Computed values

Within PBE, SnSiGe2 (space group P3m1) is found to have a volume of 25.8 Å³/atom. Within HSE06@PBE, HfO$_{2}$ (hafnium dioxide) (space group Pca2$_{1}$, orthorhombic) is found to have a calculated band gap of 6.19 eV. As measured, HfO2 (monoclinic, P21/c) has a band gap of 6.0 eV (approximate). Within PBEsol, Al$_{2}$GaPAs$_{2}$ (space group Imm2, orthorhombic) is found to have a mean distance from Al to its 4 nearest neighbours of 2.430 Å. LuH$_{2}$ (lutetium dihydride) (space group I4/mmm, tetragonal) ((001) biaxial strain, ε$_{∥}$ = -2%) was studied in LAK, where its density of states within about 0.4 eV of the Fermi level equals 0.171 states/eV per atom. ordered WS$_{0.5}$Se$_{1.5}$ (space group P$\bar{6}$m2, hexagonal) was studied in HSE06@PBE, where its calculated widest gap near the Fermi level equals 1.018 eV and its calculated gap between filled and empty levels equals 1.018 eV. the Hf$_{2}$N$_{2}$O(001) surface (space group C2/c, monoclinic) (slab thickness = 9.6 Å) was studied in PBEsol, where its ionization energy equals 2.65 eV. A sheet of delta-GaSe (space group P63mc) (1 layer) was studied in PET-OMAD-S+D3(BJ) (machine-learned potential), where its cleavage energy equals 0.47 J/m2. Within PBE, the NaBiTe$_{2}$(11$\bar{2}$0) surface (space group R$\bar{3}$m, rhombohedral) (slab thickness = 9.0 Å) is found to have an electron affinity of 3.67 eV. Within PET-OMat-S+D3(BJ) (machine-learned potential), the In$_{2}$NAs(100) surface (space group Pmn2$_{1}$, orthorhombic) (slab thickness = 5.8 Å) is found to have a surface energy of 0.74 J/m2. the zircon-type hafnium(IV) silicate(110) surface (slab thickness = 9.3 Å) was studied in PBE0@PBE, where its calculated band gap equals 7.06 eV. In the lab, bulk HfSiO4 (amorphous) shows a band gap of 6.0 eV. Within r2SCAN, In$_{2}$ScGaAl$_{4}$O$_{12}$ (space group P1, triclinic) is found to have a volume of 11.0 Å³/atom. Within r2SCAN, a neutral As vacancy (site 1 of 2) in BaSrPd4As4 (space group C2/m) (30-atom cell, from the pure elements) (remark: doubtful: it includes the strain energy of another functional's geometry) is found to have a formation energy of 1.32 eV. Within PBE+D3(BJ), InGaSe2 (space group P3m1) is found to have a calculated band gap of 0.36 eV. the Ga$_{2}$CO(11$\bar{2}$0) surface (space group P3m1, trigonal) (slab thickness = 5.0 Å) was studied in PBE, where its surface energy equals 1.17 J/m2. Si replacing N in Al$_{6}$C$_{3}$N$_{2}$ (space group R$\bar{3}$m, rhombohedral) (1 out of 6) was studied in SCAN (remark: doubtful: the moment doesn't fit the electron count, so bands are partly filled on this k-mesh), where its calculated widest gap near the Fermi level equals 0.582 eV and its calculated gap between filled and empty levels equals 0.000 eV. Within PBE0@PBE, the (11-20) surface of Ba2Li2CS (space group P-6m2) (8.3 Å film) is found to have an electron affinity of 1.93 eV.